Q: What does r2SCAN ΔSCF on r2SCAN+rVV10 geometries give for a C atom (bonded to H and 3 F) of intact adsorbed CHF3 on hydroxylated monoclinic HfO2(-111), with 2.3 terminal OH and 2.3 bridging OH per nm² (coverage 0.76 per nm²) (remark: not checked against measurements; less sure, as electrons probably drifted into a level that the hole pulls down)?
A: The C 1s core-level shift relative to C bonded to H and 3 F in gas-phase CHF₃ is -1.40 eV and the final-state (screening) part of the C 1s shift (relative to C bonded to H and 3 F in gaseous CHF3) is -1.52 eV.

Task: estimate the r2SCAN ΔSCF on r2SCAN+rVV10 geometries result for a C atom (bonded to 3 H and C) of intact adsorbed EtOH on O(2×1)/Mo(110) with threefold-hollow adsorption at θ_O = 0.5 (coverage 0.89 × 10¹⁴ cm⁻²) (remark: not checked against measurements; the hole is probably overscreened in this small cell).
Answer: core-level C 1s binding-energy shift (relative to C bonded to 3 H and C in gaseous EtOH, after adding the adsorbate-free surface's work function) 0.16 eV and final-state (screening) part of the C 1s shift (relative to C bonded to 3 H and C in gaseous EtOH, after adding the adsorbate-free surface's work function) -1.51 eV